compound & case & functional & remark & transition level above valence band (-1/-2) [eV] & transition level below conduction band (-1/-2) [eV] \\
\hline
w-AlN & H$_{\mathrm{i}}$–Mg$_{\mathrm{Al}}$ center, total spin moment of 1 μB in the -1 charge state and 0 μB in the -2 charge state & DFT (r2SCAN) & one charge is never the lowest (negative U); the pair isn't bound at some charges; this method missed its lab check & 2.37 & 2.53 \\